| Formula | Space group | Method | Remark | Formation energy [eV per atom] | experiment |
|---|---|---|---|---|---|
| TlSbGe2N4 | I-4 | DFT (PBEsol) | doubtful | 0.3 | - |
| HfZrN2 | P-6m2 | DFT (PBEsol) | - | -1.9 | - |
| GeHf2O6 | C222 | DFT (r2SCAN) | doubtful: it includes the strain energy of another functional's geometry | -2.9 | - |
| wurtzite magnesium monoxide | P63mc | DFT (r2SCAN) | - | -2.9 | MgO (Fm-3m): formation enthalpy -3.12 eV/atom (298 K) |
| InGaSe2 | I222 | PET-MAD-S 1.6 (machine-learned potential) | - | -0.5 | - |
| MnFe2Pt2Co7 | Pmm2 | DFT (PBEsol) | doubtful: it includes the strain energy of another functional's geometry | 0.0 | - |
| CsNC | Amm2 | DFT (PBEsol) | - | -0.2 | CsNC (Pm-3m): formation enthalpy -27 kcal/mol (298 K) |
| WReS2Se2 | P-6m2 | PET-OMat-S (machine-learned potential) | doubtful: it includes the strain energy of another functional's geometry | -0.4 | - |
| HfSi6C7 | R3m | MS2 | doubtful: it includes the strain energy of another functional's geometry | -0.2 | - |
| B2 TiPd | Pm-3m | SevenNet-0 (machine-learned potential) | - | -0.5 | - |
| Ga3Al3AsP5 | P1 | PBE+D3(BJ) | doubtful: it includes the strain energy of another functional's geometry | -0.5 | - |
| HfZr2O6 | I4/mmm | DFT (PBEsol) | - | -3.6 | - |
| NbSTe | R3m | PBE+D3(BJ) | - | -0.8 | - |
| BiScH6 | Fm-3m | PET-OMAD-S (machine-learned potential) | - | 0.2 | - |
| NiCu2Al3 | P4/mmm | DFT (PBE) | doubtful: it includes the strain energy of another functional's geometry | -0.3 | - |
| chromium(IV) oxide | Pbcn | DFT (PBEsol) | - | -2.0 | CrO2 (TiO2 type): formation enthalpy -598 kJ/mol |
| BST 50/50 | P4/mmm | DFT (PBE) | - | -3.1 | - |
| RbMnH3 | Pm-3m | DFT (PBEsol) | - | 0.1 | - |
| WPI | P-6m2 | DFT-LDA | doubtful: it includes the strain energy of another functional's geometry | 0.1 | - |
| InAlAsBi | P3m1 | PBE+D3 | - | -0.1 | - |
| ZrTa6C7 | R-3m | DFT-LDA | doubtful: it includes the strain energy of another functional's geometry | -0.8 | - |
| NbW | Cmmm | DFT (PBEsol) | - | -0.1 | - |
| HfMn6Ga6 | P6/mmm | DFT (PBE) | doubtful: it includes the strain energy of another functional's geometry | -0.2 | - |
| ScAlN2 | Pna21 | DFT (PBE) | - | -1.5 | - |